When an N atom (bonded to 6 Ti at 2.09 to 2.13 Å; 3.0 Å from the defect's centre; 2.1 Å into the electrode from the electrode's outer plane against the amorphous HfO2) at O on N's site (4.2 Å into the electrode from the electrode's outer plane against the amorphous HfO2) in a stack of TiN(001)/a-HfO2/a-SiO2/TiN(001) with 1.7 nm⁻² of excess O is calculated with r²SCAN (remark: one small model of the interface), the Bader charge on N in the ground state is -1.85 e. We ran r2SCAN on r2SCAN+rVV10 geometries on a surface N atom (bonded to 2 H, and to C of the adsorbate; accepting an H bond from N; 1.5 Å above the adsorbate-free surface's top heavy atom) beside reacted butanal (turned into C4H10NO (with NH2 from the slab, on Si)) on β-Si3N4 (0001) with surface densities of 6.0 nm⁻² for NH2 and 6.0 nm⁻² for NH (surface coverage 0.67 nm⁻²) (remark: other products may be lower) and found that its Bader charge on N in the ground state is -1.19 e and its Bader atomic charge q(N) in the core-hole final state, hole charge counted is -1.20 e. We ran r²SCAN on the F_O-N_O associate in beta-Ga2O3 (charge 0, on the O site with 3 Ga at 1.84 to 1.94 Å and the O site with 4 Ga at 1.87 to 2.07 Å, atom: N with 4 Ga at 1.88 to 1.97 Å, part of the defect) and found that its ground-state Bader charge of N is -1.57 e. We ran r2SCAN on r2SCAN+rVV10 geometries on an N atom (bonded to 2 C and Sn, and to Si of the surface) of intact adsorbed Sn(NMe2)4 on bare Si(100) in the p(2×2) buckled-dimer reconstruction (surface coverage 0.85 nm⁻²) (remark: at best metastable, as a reacted form is lower) and found that its Bader charge on N in the ground state is -1.41 e, its Bader atomic charge q(N) in the core-hole final state, hole charge counted is -1.28 e and its adsorbate Bader electron gain in the core-hole state (overstates charge transfer) is 0.26. When a surface N atom (bonded to 5 Ti, and to Hf of the adsorbate; 0.1 Å above the adsorbate-free surface's top heavy atom) beside the adsorbed product of the step HfCl4 → HfCl3* + Cl* on bare TiN(100) surface (surface coverage 0.86 nm⁻²) is calculated with r2SCAN on r2SCAN+rVV10 geometries (remark: the program warned about the relaxation's electronic state; the product may have lower forms), the Bader charge on N in the ground state is -1.88 e and the Bader atomic charge q(N) in the core-hole final state, hole charge counted is -1.55 e. When the Si_Ga-v_Ga associate in GaN (q = -2) is calculated with r²SCAN, the net Bader charge of one nitrogen atom located 3.5 Å from the centre of the defect is -1.58 e, the Ga Bader charge (mean of 4 atoms, 4.2 Å from defect centre) is 1.61 e and the net Bader charge of one gallium atom located 4.7 Å from the centre of the defect is 1.61 e. When an N atom (in a molecule with no bond to the surface; bonded to 2 H and C; donating an H bond to O) of intact adsorbed (3-aminopropyl)triethoxysilane on amorphous SiO2 surface with Si-CH3 species at an areal density of 4.1 nm⁻² (surface coverage 0.69 nm⁻²) is calculated with r2SCAN on r2SCAN+rVV10 geometries (remark: one small patch, and a learned potential made the glass), the Bader charge on N in the ground state is -1.17 e, the Bader atomic charge q(N) in the core-hole final state, hole charge counted is -1.17 e and the adsorbate Bader electron gain in the core-hole state (overstates charge transfer) is 0.08. When the v_O-v_O associate in sinoite (N2OSi2) (charge +2, atom: N with 3 Si at 1.65 to 1.77 Å, 2.7 Å from the defect) is calculated with r²SCAN (remark: the vacancy's electrons may be shared out unevenly), the ground-state Bader charge of N is -2.28 e and the Bader charge difference Δq of N (defective minus pristine crystal) is 0.03 e. When an N atom (in C6H17HfN2; bonded to 2 C and Hf, and to Hf of the surface) of the adsorbed product of the step O-Hf(NEtMe)3* → O-HfH(NEtMe)2* + MeN=CHMe (earlier: Hf(NEtMe)4 binds at O-H and loses NEtMe as HNEtMe) on (-111)-oriented monoclinic HfO2 after surface hydroxylation (2.3 × 10¹⁴ terminal and 2.3 × 10¹⁴ bridging OH groups/cm²) (surface coverage 0.76 nm⁻²) is calculated with r2SCAN on r2SCAN+rVV10 geometries (remark: the product may have lower forms), the Bader charge on N in the ground state is -1.30 e, the Bader atomic charge q(N) in the core-hole final state, hole charge counted is -1.21 e and the adsorbate Bader electron gain in the core-hole state (overstates charge transfer) is 0.22. We ran r2SCAN on r2SCAN+rVV10 geometries on an N atom (bonded to 2 Si and 2 Ni of the surface) of adsorbed atomic N on clean NiSi(010) slab (Miller indices referred to the Pnma cell with b shortest) (surface coverage 0.89 nm⁻²) (remark: the thin slab distorts; the surface is metastable, as it has a lower form) and found that its Bader charge on N in the ground state is -1.92 e, its Bader atomic charge q(N) in the core-hole final state, hole charge counted is -1.60 e and its adsorbate Bader electron gain in the core-hole state (overstates charge transfer) is 0.68. We ran r²SCAN on the v_B-v_N associate in hexagonal BN (at the measured lattice, charge 0, atom: N with 2 B at 1.44 to 1.53 Å and 1 N at 1.82 Å, 1.2 Å from the defect) and found that its ground-state Bader charge of N is -1.48 e. We ran r²SCAN on the N_C-O_i associate in 4H-CSi (#186) (4H polytype, charge -1, on the C site with 4 Si at 1.89 Å, atom: N with 4 Si at 1.76 to 2.07 Å and 1 O at 2.23 Å, part of the defect) and found that its ground-state Bader charge of N is -2.26 e. When an N atom (bonded to 5 Ti at 1.98 to 2.44 Å; 2.7 Å from the defect's centre; in the electrode's outer plane) at interstitial O (1.9 Å into the amorphous ZrO2 from the electrode's outer plane) in a stack of TiN(001)/a-ZrO2/TiN(001) stack with 5.2 extra O atoms per nm² is calculated with r²SCAN (remark: one small model of the interface; includes a wider rearrangement of the stack), the Bader charge on N in the ground state is -1.62 e. We ran r2SCAN on r2SCAN+rVV10 geometries on an N atom (in C6H18HfN3; bonded to 2 C and Hf, and to Al of the surface; one of 2 alike) of the adsorbed product of the step Hf(NMe2)4 → Hf(NMe2)3* + NMe2* on bare AlN(10-10) (coverage 1.08 per nm²) (remark: the product may have lower forms) and found that its Bader charge on N in the ground state is -1.45 e, its Bader atomic charge q(N) in the core-hole final state, hole charge counted is -1.29 e, its adsorbate Bader electron gain in the core-hole state (overstates charge transfer) is 0.20 and its full span of initial-state N 1s XPS shifts within the set of like atoms (highest − lowest) is 0.08 eV. We ran r2SCAN on r2SCAN+rVV10 geometries on an N atom (bonded to O and Co, and to 2 Ru and Al of the surface) of intact adsorbed Co(CO)3(NO) on bare RuAl(110) surface (surface coverage 1.00 nm⁻²) (remark: at best metastable, as a reacted form is lower) and found that its Bader charge on N in the ground state is -0.52 e, its Bader atomic charge q(N) in the core-hole final state, hole charge counted is -0.69 e and its adsorbate Bader electron gain in the core-hole state (overstates charge transfer) is 0.99. We ran r2SCAN on r2SCAN+rVV10 geometries on an N atom (in C6H18N3Zr; bonded to 2 C and Zr, and to Al of the surface; one of 2 alike) of reacted ZrCp(NMe2)3 (split into C6H18N3Zr (on Al and O) and C5H5 (on Al)) on bare alpha-Al2O3 (0001) (surface coverage 0.73 nm⁻²) (remark: other products may be lower) and found that its Bader charge on N in the ground state is -1.45 e, its Bader atomic charge q(N) in the core-hole final state, hole charge counted is -1.30 e, its adsorbate Bader electron gain in the core-hole state (overstates charge transfer) is 0.18 and its full span of initial-state N 1s XPS shifts within the set of like atoms (highest − lowest) is 0.06 eV. We ran r2SCAN on r2SCAN+rVV10 geometries on an N atom (in C11H24N3Zr, which has no bond to the surface; bonded to 2 C and Zr; one of 2 alike) of reacted ZrCp(NMe2)3 (turned into C11H24N3Zr (with H from the slab, with no bond to the surface)) on Ru(0001)-(1×1)-H with H in all fcc hollows (surface coverage 0.99 nm⁻²) (remark: other products may be lower) and found that its Bader charge on N in the ground state is -1.28 e and its full span of initial-state N 1s XPS shifts within the set of like atoms (highest − lowest) is 0.10 eV. When an N atom (in C10H24MoN3; bonded to C and Mo, and to 2 Mo of the surface; one of 2 alike) of reacted Mo(NtBu)2(NMe2)2 (split into C10H24MoN3 (on Mo) and C2H6N (on Mo)) on bare Mo(110) (coverage 0.65 per nm²) is calculated with r2SCAN on r2SCAN+rVV10 geometries (remark: other products may be lower), the Bader charge on N in the ground state is -1.28 e, the Bader atomic charge q(N) in the core-hole final state, hole charge counted is -1.21 e, the adsorbate Bader electron gain in the core-hole state (overstates charge transfer) is 0.81 and the full span of initial-state N 1s XPS shifts within the set of like atoms (highest − lowest) is 0.12 eV. When N_i in Co (#225) (FM, lowest-energy site, N coordinated by 6 Co) is calculated with RPBE, the net Bader charge of nitrogen is -1.12 e, the Bader atomic volume of nitrogen is 7.4 Å3, the local magnetic moment on N is 0.06 Bohr magnetons and the Δμ_tot relative to the defect-free crystal is -3.3 Bohr magnetons. We ran r2SCAN on r2SCAN+rVV10 geometries on an N atom (bonded to H and 2 C) of gaseous N,N'-dimethylacetamidine (HMe-amd) (isolated molecular species) and found that its Bader charge on N in the ground state is -1.28 e and its Bader atomic charge q(N) in the core-hole final state, hole charge counted is -1.28 e. We ran r2SCAN on r2SCAN+rVV10 geometries on an N atom (in C6H18HfN3; bonded to 2 C and Hf, and to Rh of the surface; one of 2 alike) of the adsorbed product of the step Hf(NMe2)4 → Hf(NMe2)3* + NMe2* on clean Rh(111) (surface coverage 1.01 nm⁻²) (remark: the product may have lower forms) and found that its Bader charge on N in the ground state is -1.21 e, its Bader atomic charge q(N) in the core-hole final state, hole charge counted is -1.19 e and its adsorbate Bader electron gain in the core-hole state (overstates charge transfer) is 0.70. We ran r²SCAN on N in an interstitial site at the coherent twin boundary with (111) twin plane in Pt (#225) and found that its Bader charge of N at the lowest-energy site in the fault is -0.73 e, its nearest-neighbor distance of N at the most stable fault site is 1.927 Å, its QTAIM charge of N at a site remote from the fault is -0.73 e, its shortest bond length of N in the bulk-like region away from the fault is 1.923 Å and its relaxation volume Ω_rel in the bulk-like region distant from the fault is 11.0 Å3.